Co3NiGeSi3 (space group R3, No. 146) / r2SCAN+rVV10 / formation energy per atom: -0.37 eV per atom
BaSrAg2Ge6 (space group Amm2, No. 38) / HSE / cell volume per atom: 22.6 A^3/atom